{"formula": "tetragonal Ag2P2Si", "sg": "I-42d, no. 122", "xc": "HSE06", "volume [Å³ per atom]": 18}